Calculated properties

Compound	Symmetry	expt.	Method	ΔH_f [eV/atom]
FeCo4Ni8	C2/m	-	r²SCAN	0.0
Nb2W3Mo3	Immm	-	r²SCAN	-0.1
Ag2Ga4Al3	C2/m	-	r²SCAN	0.1
manganese metagermanate	Pmma	-	r²SCAN+U	-1.9
Hf2RuPdSb2	I-42d	-	r²SCAN	-0.8
Rb2Cu3CrF12	C2/m	-	r²SCAN+U	-2.4
Ca4Au5Ga3	Cm	-	r²SCAN	-0.8
Sr5Au2	C2/c	-	r²SCAN	-0.5
CoCl2·6H2O	C2/m	formation enthalpy -505.6 kcal/mol for CoCl2(H2O)6 (298.15 K)	r²SCAN+U+rVV10	-1.1
MnZnSb	P2_1/m	-	r²SCAN	-0.1
Y4IrCu3	Pmm2	-	r²SCAN	-0.4
K2TlAgCl5	P4/mmm	-	r²SCAN+rVV10	-1.5
Sc2TiNi3	Immm	-	r²SCAN	-0.5
Mg2ZnF6	Pnnm	-	r²SCAN	-3.4
PdPtCu3	C2/m	-	r²SCAN	-0.1
C16H20N2O	C2	-	r²SCAN+rVV10	-0.1
Cr5Al	Cmmm	-	r²SCAN	-0.1
Sn3Te2S	Immm	-	r²SCAN+rVV10	-0.3
V3WTe7Se	R3m	-	r²SCAN+rVV10	-0.4
Cu2Mg3Si4O14	C2/c	-	r²SCAN	-2.4
Li5Ni3Co2O10	P-1	-	r²SCAN+U	-1.5
SnP4O12	C2/c	-	r²SCAN	-2.2
LiNi6O6F	I4/mmm	-	r²SCAN+U	-1.5
Ca2FeGe2	C2/m	-	r²SCAN	-0.5